DFT results

DFT-r2SCAN gives H in an interstitial position in MnN₄Ti₃ (space group Pm3̄m) a H–host binding energy for a single guest atom of -2.14 eV, a relaxation volume of one H interstitial of 4.6 Å^3 and a change in total magnetic moment of the cell on adding one H atom of 0.05 Bohr magnetons.

DFT-PBEsol gives the InMgRh (111) surface (space group F4̄3m) a surface energy of 0.92 J m⁻².